Computed values

Formula	System	Theory	avg. Bader partial charge, added Cl on 1 Si [e]	Mean bonded Cl-Si interatomic distance, added Cl attached to 1 Si [Å]
initially adsorbate-free 4H-SiC(11-20) bearing 7.5 adsorbed HCl per nm²	cell area 1.07 nm²	r²SCAN+rVV10	-0.78	2.070